Computed values

Q: What does r2SCAN+rVV10 give for a shorted FeCAP made of (001)-oriented Pca21 Hf0.5Zr0.5O2 and (111)-oriented, titanium-terminated TiN electrodes (t_FE = 10 cation layers, ordered cations, B1-TiN strained to the FE lattice, abrupt monodomain model, P vs. cubic fluorite) (remark: the same calculation in HSE06 missed its lab check; the film became distorted at an interface)?
A: The electron Schottky barrier height with polarization pointing away from the interface is 0.84 eV, the electron Schottky barrier height with polarization pointing toward the interface is 0.48 eV, the hole barrier height for polarization directed away from the interface is 3.74 eV and the p-type SBH (polarization into the interface) is 4.10 eV.